monoclinic zirconia (space group P2₁/c), Sc(Zr)–Mg(Zr) pair
functional: HSE06
metastable transition level above valence band (-1/-2): 1.89 eV
metastable transition level below conduction band (-1/-2): 3.32 eV
metastable transition level above valence band (-2/-3): 1.37 eV
metastable transition level below conduction band (-2/-3): 3.84 eV

baddeleyite-type hafnium oxide, Fᵢ–C(O) pair
functional: r2SCAN
remark: C_O–F_i can rearrange into a lower defect
metastable transition level above valence band (-2/-3): 2.42 eV